First-principles data

## α-quartz SiO2(10-10) with 7.6 vicinal silanol groups per nm², reaction O-H* + SiH3(NiPr2) → O-SiH3* + HNiPr2 (first ligand exchange), 1.31 nm² cell
HSE06-D3(BJ)//r2SCAN+rVV10 results
remark: not checked against measurements
ΔE_ads before reaction (negative if bound): -0.74 eV
energy of reaction between isolated reactants and isolated products: -0.66 eV
energy change from separated reactants to products still adsorbed on the surface: -1.02 eV
desorption energy of the gas-phase product: 0.36 eV

## (2×1)-reconstructed Ge(100) with SH/H-capped dimers (one of each per dimer), every SH on the same side of the row, etch step (*Ge)2(*GeH)Ge(SH) + HF(g) → (*Ge)2GeF(SH) + *GeH2 (HF breaking the Ge-Ge dimer bond), at a site where one Ge atom starts bonded to S at 2.26, Ge at 2.45, Ge at 2.46, Ge at 2.50 Å, 1.28 nm² cell
RPBE//r2SCAN+rVV10 results
remark: not checked against measurements
adsorption energy of the reactant in the initial state, negative when bound: -0.19 eV
reaction energy relative to the separated reactants: 0.19 eV